DFT results

Li2Si2O5 (Ccc2) (+3% biaxial strain in the (001) plane, other dimensions held) was studied in DFT-PBEsol (remark: doubtful), where its hole mass (harmonic mean over directions) equals 4.044 m_e and its energy relative to the unstrained cell equals 11.43 meV/atom.